Computed values

Crystal & Space group & Case & Method & Surface formation energy with respect to the bulk and H$_2$ molecules [J/m^2] \\
\hline
SiGe & #8 & (010) slab, 5.9 Å film, hydrogen-capped & PET-MAD-S 1.6 (machine-learned potential) & 0.334 \\
hexagonal-diamond Ge & - & (11-20) slab, 8.0 Å film, hydrogen-capped & SevenNet-l3i5+D3(BJ) (machine-learned potential) & 0.592 \\